First-principles data

[r2SCAN with half a core hole] a-InGaZnO (In:Ga:Zn = 4:2:3), O atom (neighbours Zn at 1.89 Å (which has 4 O), Zn at 2.02 Å (4 O), In at 2.04 Å (5 O), Zn at 2.14 Å (4 O)), non-defective cell, melt-quench realization 4, spectrum broadened by 1 eV, photon energies calibrated using the experimental ZnO peak (remark: not checked against measurements; a learned potential made the glass): O K-edge XAS peak cross-section (1st of 3 peaks) = 0.96 Mb, O K-edge absorption cross section at the 2nd of 3 peaks = 0.81 Mb, photoabsorption cross-section σ at the 3rd of 3 O K-edge peaks = 0.71 Mb
[r2SCAN with a full core hole] a-InGaZnO (In:Ga:Zn = 2:1:2), O atom (neighbours Zn at 2.00 Å (which has 4 O), Zn at 2.03 Å (4 O), In at 2.08 Å (4 O), In at 2.20 Å (5 O); 2.93 Å from the defect) at an O vacancy (charge 0; the missing O was bonded to 2 In and 2 Zn; nearest metals Zn at 1.8 Å, In at 1.9 Å, Zn at 2.2 Å, In at 2.5 Å and In at 2.9 Å), broadening of 1 eV, energy axis shifted so the ZnO peak matches experiment (remark: not checked against measurements; a learned potential made the glass; it may ionize in a larger cell): O K-edge XAS peak cross-section (1st of 4 peaks) = 1.09 Mb, O K-edge absorption cross section at the 2nd of 4 peaks = 0.92 Mb, photoabsorption cross-section σ at the 3rd of 4 O K-edge peaks = 0.50 Mb, photoabsorption cross-section σ at O K-edge peak 4 of 4 = 0.48 Mb
[LAK with a full core hole on r2SCAN geometries] amorphous InGaZnO₄, O atom (neighbours In at 2.05 Å (which has 5 O), In at 2.06 Å (5 O), In at 2.19 Å (6 O)), non-defective cell, melt-quench realization 4, spectrum broadened by 1 eV, photon energies calibrated using the experimental ZnO peak (remark: not checked against measurements; a learned potential made the glass): O K-edge XAS peak cross-section (1st of 4 peaks) = 0.89 Mb, O K-edge absorption cross section at the 2nd of 4 peaks = 0.74 Mb, photoabsorption cross-section σ at the 3rd of 4 O K-edge peaks = 0.58 Mb, photoabsorption cross-section σ at O K-edge peak 4 of 4 = 0.40 Mb
[r2SCAN with half a core hole] a-InGaZnO (In:Ga:Zn = 5:1:3), mean spectrum of 32 random O atoms, without defects, with a broadening of 1 eV, energy calibration based on the measured peak position of ZnO (remark: not checked against measurements; a learned potential made the glass): O K-edge XAS peak cross-section (1st of 2 peaks) = 0.92 Mb, O K-edge absorption cross section at the 2nd of 2 peaks = 0.88 Mb
[r2SCAN with half a core hole] a-InGaZnO (In:Ga:Zn = 1:1:2), O atom (neighbours Ga at 1.81 Å (which has 4 O), In at 2.04 Å (5 O), In at 2.17 Å (6 O)), 1 eV broadening applied, energies calibrated with the experimental ZnO peak, for defect-free quenched realization 4 after reorganising to a lower-energy structure (remark: not checked against measurements; a learned potential made the glass): O K-edge XAS peak cross-section (1st of 2 peaks) = 0.90 Mb, O K-edge absorption cross section at the 2nd of 2 peaks = 1.06 Mb
[r2SCAN with a full core hole] amorphous In2O3, O atom (neighbours In at 2.12 Å (which has 5 O), In at 2.13 Å (5 O), In at 2.19 Å (6 O), In at 2.26 Å (6 O)), defect-free, quenched sample 4, 1 eV broadening, energy scale calibrated to ZnO's measured peak (remark: not checked against measurements; a learned potential made the glass): O K-edge XAS peak cross-section (1st of 3 peaks) = 1.09 Mb, O K-edge absorption cross section at the 2nd of 3 peaks = 0.87 Mb, photoabsorption cross-section σ at the 3rd of 3 O K-edge peaks = 0.33 Mb
[r2SCAN with half a core hole] a-InGaZnO (In:Ga:Zn = 1:1:4), O atom (neighbours Zn at 1.91 Å (which has 4 O), Zn at 1.99 Å (4 O), Zn at 2.06 Å (4 O), In at 2.17 Å (6 O)), non-defective cell, melt-quench realization 2, spectrum broadened by 1 eV, photon energies calibrated using the experimental ZnO peak (remark: not checked against measurements; a learned potential made the glass): O K-edge XAS peak cross-section (1st of 4 peaks) = 1.29 Mb, O K-edge absorption cross section at the 2nd of 4 peaks = 1.32 Mb, photoabsorption cross-section σ at the 3rd of 4 O K-edge peaks = 0.63 Mb, photoabsorption cross-section σ at O K-edge peak 4 of 4 = 0.43 Mb
[r2SCAN with a full core hole] amorphous In-Ga-Zn oxide (In:Ga:Zn = 2:1:1), O atom (neighbours Ga at 2.06 Å (which has 5 O), Zn at 2.09 Å (5 O), In at 2.11 Å (6 O), In at 2.23 Å (6 O)), defect-free, quenched sample 2, rearranged to a lower form, 1 eV broadening, energy scale calibrated to ZnO's measured peak (remark: not checked against measurements; a learned potential made the glass): O K-edge XAS peak cross-section (1st of 3 peaks) = 0.91 Mb, O K-edge absorption cross section at the 2nd of 3 peaks = 0.90 Mb, photoabsorption cross-section σ at the 3rd of 3 O K-edge peaks = 0.56 Mb
[LAK with a full core hole on r2SCAN geometries] a-InGaZnO (In:Ga:Zn = 1:2:1), O atom (neighbours Ga at 1.86 Å (which has 4 O), In at 2.16 Å (6 O), In at 2.17 Å (6 O)), non-defective cell, melt-quench realization 3, spectrum broadened by 1 eV, photon energies calibrated using the experimental ZnO peak (remark: not checked against measurements; a learned potential made the glass): O K-edge XAS peak cross-section (1st of 3 peaks) = 1.00 Mb, O K-edge absorption cross section at the 2nd of 3 peaks = 0.90 Mb, photoabsorption cross-section σ at the 3rd of 3 O K-edge peaks = 0.35 Mb
[r2SCAN with a full core hole] a-InGaZnO (In:Ga:Zn = 1:3:2), O atom (neighbours Ga at 1.81 Å (which has 4 O), In at 2.11 Å (5 O), In at 2.24 Å (6 O)), non-defective cell, melt-quench realization 4, spectrum broadened by 1 eV, photon energies calibrated using the experimental ZnO peak (remark: not checked against measurements; a learned potential made the glass): O K-edge XAS peak cross-section (1st of 4 peaks) = 1.05 Mb, O K-edge absorption cross section at the 2nd of 4 peaks = 0.68 Mb, photoabsorption cross-section σ at the 3rd of 4 O K-edge peaks = 0.72 Mb, photoabsorption cross-section σ at O K-edge peak 4 of 4 = 0.44 Mb
[r2SCAN with a full core hole] amorphous In-Ga oxide (In:Ga = 1:1), O atom (neighbours Ga at 1.83 Å (which has 4 O), Ga at 1.83 Å (4 O), In at 2.27 Å (6 O)), defect-free, quenched sample 3, 1 eV broadening, energy scale calibrated to ZnO's measured peak (remark: not checked against measurements; a learned potential made the glass): O K-edge XAS peak cross-section (1st of 3 peaks) = 1.03 Mb, O K-edge absorption cross section at the 2nd of 3 peaks = 0.79 Mb, photoabsorption cross-section σ at the 3rd of 3 O K-edge peaks = 0.85 Mb
[LAK with a full core hole on r2SCAN geometries] a-InGaZnO (In:Ga:Zn = 3:1:1), O atom (of a hydroxyl; neighbours In at 2.27 Å (which has 6 O), In at 2.28 Å (6 O), In at 2.62 Å (6 O); H at 0.972 Å; 0.97 Å from the defect) at interstitial H (charge +1; as a hydroxyl; nearest metals In at 2.6 Å, In at 2.6 Å, In at 3.0 Å, Ga at 3.2 Å and In at 3.8 Å), broadening of 1 eV, energy axis shifted so the ZnO peak matches experiment (remark: not checked against measurements; a learned potential made the glass): O K-edge XAS peak cross-section (1st of 2 peaks) = 1.86 Mb, O K-edge absorption cross section at the 2nd of 2 peaks = 0.81 Mb
[LAK with a full core hole on r2SCAN geometries] amorphous Ga₂O₃, O atom (neighbours Ga at 1.85 Å (which has 4 O), Ga at 1.85 Å (5 O), Ga at 2.08 Å (6 O)), non-defective cell, melt-quench realization 1, spectrum broadened by 1 eV, photon energies calibrated using the experimental ZnO peak (remark: not checked against measurements; a learned potential made the glass): O K-edge XAS peak cross-section (1st of 3 peaks) = 1.49 Mb, O K-edge absorption cross section at the 2nd of 3 peaks = 0.66 Mb, photoabsorption cross-section σ at the 3rd of 3 O K-edge peaks = 0.39 Mb
[LAK with a full core hole on r2SCAN geometries] amorphous In-Zn-O with In:Zn = 1:1, O atom (neighbours Zn at 1.95 Å (which has 4 O), Zn at 1.97 Å (5 O), Zn at 2.16 Å (5 O), In at 2.17 Å (6 O)), non-defective cell, melt-quench realization 3, spectrum broadened by 1 eV, photon energies calibrated using the experimental ZnO peak (remark: not checked against measurements; a learned potential made the glass): O K-edge XAS peak cross-section (1st of 3 peaks) = 0.81 Mb, O K-edge absorption cross section at the 2nd of 3 peaks = 0.76 Mb, photoabsorption cross-section σ at the 3rd of 3 O K-edge peaks = 0.65 Mb
[r2SCAN with a full core hole] amorphous In-Ga oxide (In:Ga = 3:1), O atom (of a hydroxyl; neighbours In at 2.18 Å (which has 5 O), In at 2.25 Å (5 O), In at 2.29 Å (6 O); H at 1.007 Å; 1.01 Å from the defect) at interstitial H (charge +1; as a hydroxyl; nearest metals In at 2.5 Å, In at 2.7 Å, In at 2.7 Å, Ga at 2.8 Å and Ga at 2.9 Å), 1 eV broadening, energy scale calibrated to ZnO's measured peak (remark: not checked against measurements; a learned potential made the glass; includes a lasting rearrangement of the glass): O K-edge XAS peak cross-section (1st of 3 peaks) = 0.73 Mb, O K-edge absorption cross section at the 2nd of 3 peaks = 1.26 Mb, photoabsorption cross-section σ at the 3rd of 3 O K-edge peaks = 0.96 Mb
[r2SCAN with half a core hole] a-InGaZnO (In:Ga:Zn = 4:1:1), O atom (neighbours In at 2.06 Å (which has 4 O), Ga at 2.14 Å (5 O), In at 2.19 Å (5 O), Zn at 2.28 Å (5 O); 2.59 Å from the defect) at an O vacancy (charge +2; the missing O was bonded to 3 In and 1 Ga; nearest metals In at 2.2 Å, In at 2.4 Å, Ga at 2.6 Å, In at 2.8 Å and In at 3.8 Å), broadening of 1 eV, energy axis shifted so the ZnO peak matches experiment (remark: not checked against measurements; a learned potential made the glass): O K-edge XAS peak cross-section (1st of 4 peaks) = 0.85 Mb, O K-edge absorption cross section at the 2nd of 4 peaks = 0.85 Mb, photoabsorption cross-section σ at the 3rd of 4 O K-edge peaks = 0.89 Mb, photoabsorption cross-section σ at O K-edge peak 4 of 4 = 0.50 Mb
[r2SCAN with half a core hole] amorphous In-Ga-Zn oxide (In:Ga:Zn = 1:3:6), O atom (neighbours Zn at 1.82 Å (which has 4 O), Zn at 1.89 Å (4 O), Zn at 1.91 Å (4 O); 2.63 Å from the defect) at an O vacancy (charge +2; the missing O was bonded to 1 Ga and 2 Zn; nearest metals Zn at 1.9 Å, Ga at 2.4 Å, Zn at 2.5 Å, Ga at 2.8 Å and Zn at 3.6 Å), 1 eV broadening, energy scale calibrated to ZnO's measured peak (remark: not checked against measurements; a learned potential made the glass): O K-edge XAS peak cross-section (1st of 3 peaks) = 0.74 Mb, O K-edge absorption cross section at the 2nd of 3 peaks = 0.92 Mb, photoabsorption cross-section σ at the 3rd of 3 O K-edge peaks = 0.89 Mb
[LAK with a full core hole on r2SCAN geometries] a-InGaZnO (In:Ga:Zn = 5:1:6), O atom (neighbours Zn at 1.96 Å (which has 4 O), Zn at 2.02 Å (4 O), In at 2.09 Å (4 O), Zn at 2.10 Å (4 O); 2.3 Å from the defect) at an O vacancy (charge 0; the missing O was bonded to 2 In and 2 Zn; nearest metals Zn at 2.1 Å, In at 2.3 Å, Zn at 2.3 Å, In at 2.5 Å and Zn at 2.9 Å), broadening of 1 eV, energy axis shifted so the ZnO peak matches experiment (remark: not checked against measurements; a learned potential made the glass; it may ionize in a larger cell): O K-edge XAS peak cross-section (1st of 3 peaks) = 0.81 Mb, O K-edge absorption cross section at the 2nd of 3 peaks = 0.79 Mb, photoabsorption cross-section σ at the 3rd of 3 O K-edge peaks = 0.53 Mb
[LAK with a full core hole on r2SCAN geometries] a-InGaZnO (In:Ga:Zn = 10:1:1), O atom (neighbours In at 2.10 Å (which has 6 O), In at 2.17 Å (7 O), In at 2.26 Å (6 O), In at 2.58 Å (6 O)), non-defective cell, melt-quench realization 2, spectrum broadened by 1 eV, photon energies calibrated using the experimental ZnO peak (remark: not checked against measurements; a learned potential made the glass): O K-edge XAS peak cross-section (1st of 2 peaks) = 1.19 Mb, O K-edge absorption cross section at the 2nd of 2 peaks = 0.70 Mb
[r2SCAN with half a core hole] a-InGaZnO (In:Ga:Zn = 3:1:2), O atom (neighbours In at 2.05 Å (which has 6 O), In at 2.11 Å (5 O), In at 2.20 Å (6 O)), non-defective cell, melt-quench realization 3, spectrum broadened by 1 eV, photon energies calibrated using the experimental ZnO peak (remark: not checked against measurements; a learned potential made the glass): O K-edge XAS peak cross-section (1st of 2 peaks) = 1.26 Mb, O K-edge absorption cross section at the 2nd of 2 peaks = 0.89 Mb
[r2SCAN with half a core hole] amorphous In-Zn oxide (In:Zn = 1:3), mean spectrum of 8 random O atoms, defect-free, quenched sample 4, 1 eV broadening, energy scale calibrated to ZnO's measured peak (remark: not checked against measurements; a learned potential made the glass): height of the only peak in the O K-edge absorption cross-section = 1.07 Mb